[HSE06] TiV2N (P4/nmm, no. 129): lowest Γ-point phonon frequency excluding acoustic modes (imaginary reported as negative) = 73.79 cm⁻¹
[rev-vdW-DF2] GeInSbSe (P3m1, no. 156): lowest Γ-point phonon frequency excluding acoustic modes (imaginary reported as negative) = 36.53 cm⁻¹